First-principles data

reaction Hf(NH3)Cp2* → Hf(NH2)Cp2* + H* on Hf/N-terminated HfN(100)
functional: RPBE//rev-vdW-DF2
remark: this method puts whole depositions too far uphill
ΔE_rxn (species adsorbed separately): -1.45 eV

SiH4* → SiH3* + H* on I-precovered, Si-terminated Mo3Si(110) (6.7 I/nm²), cell cross-section 1.35 nm^2
functional: RPBE//rev-vdW-DF2
remark: not checked against measurements; an adsorbed state may be short-lived
ΔE_rxn (species adsorbed separately): 1.00 eV

surface reaction CH3CH2CH2* → CH3CHCH2* + H* over η2-CuAl(001) (Al/Cu termination, b < c < a setting)
functional: rev-vdW-DF2
remark: not checked against measurements
ΔE_rxn (species adsorbed separately): 0.17 eV

hydrogen-terminated 4H-SiC(0001) with one Si-H bond per top-layer Si atom, etch step (*C)3Si• + SF4(g) → (*C)3SiF + SF3(g) (the dangling bond taking F from SF4), supercell cross-section 0.98 nm²
functional: HSE06-D3(BJ)//r²SCAN+rVV10
remark: not checked against measurements; a structure isn't fully relaxed; on the hexagonally stacked one of this polytype's two terraces
overall reaction energy (isolated reactants to isolated products): -2.52 eV
E_des of the gaseous product: 0.25 eV

N atom transfer from adsorbed CH2N to the Al-terminated Ni2Al3(10-11) surface, leaving CH2*
functional: RPBE//rev-vdW-DF2
remark: not checked against measurements
ΔE_rxn (species adsorbed separately): -1.25 eV

CuCl(110) facet, ligand transfer Cl* + BBr3 → Br* + BClBr2, which hands Br to a top Cu atom (originally bonded to 3 Cl), 1.60 nm^2 surface supercell
functional: HSE06-D3(BJ)//r²SCAN+rVV10
remark: not checked against measurements; the ligand ends on another atom; the whole slab distorted, so it may not be the real surface
overall reaction energy, separated reactants to separated products: -0.19 eV

elementary reaction Rh(acac)3(ads) → Rh(acac)2(ads) + acac(ads) on the Rh(100) surface, acac: acetylacetonate
functional: r²SCAN+rVV10//rev-vdW-DF2
remark: this method puts whole depositions too far uphill
ΔE_rxn (species adsorbed separately): -2.08 eV

H/Si(111) surface, H-covered everywhere but the reaction site, reaction F* + H* → HF(g) (recombinative desorption) at two neighbouring top atoms (Ge-F and Ge-H), periodic surface cell, 1.15 nm²
functional: RPBE//r²SCAN+rVV10
remark: not checked against measurements; a state with two lone dangling bonds may have a lower, spin-polarized form
energy of reaction to the separated products: 1.76 eV
ΔE_rxn (adsorbed products, before desorption): 1.48 eV
energy required to desorb the gaseous product: 0.28 eV